Computed values

CuCdGaS₃ (Cm, monoclinic) was studied in HSE12s, where its calculated minimum vertical band gap equals 1.635 eV. C49 HfGe₂ was studied in rev-vdW-DF2, where its density of states N(E) averaged over approximately E_F ± 0.4 eV equals 0.287 states/eV per atom. TiIn2 (Cmmm) was studied in PBEsol, where its Debye temperature from elastic constants equals 298.5 K. Within HSE06, CsBaIrH₆ (110) (F4̄3m, cubic) (d_slab = 5.8 Å) is found to have a film thickness measured between the outermost atomic centers of 4.694 angstrom and a minimum atomic pair distance r_min of 1.660 angstrom. AcCuF₆ (112̄0) (R3̄m, rhombohedral) (d_slab = 3.6 Å) was studied in HSE06, where its largest atomic spin magnetic moment equals 1.209 μ_B. GaAl₃P₂Sb₂ (010) (Cm, monoclinic) (d_slab = 4.1 Å) was studied in PBEsol, where its E_vac − E_CBM equals 3.8 eV. Within rVV10, InSb₅Te₉ (Cm, monoclinic) is found to have a density of states N(E) averaged over approximately E_F ± 0.4 eV of 0.243 states/eV per atom. Within SG4, Sc₃Hf₂ZrN₆ (C2/m, monoclinic) is found to have a density of states N(E) averaged over approximately E_F ± 0.4 eV of 0.235 states/eV per atom.